Simulation summary

[DFT (PBEsol)] Mg5Pd4Fe (space group P4/mmm): calculated band gap = 0.0 eV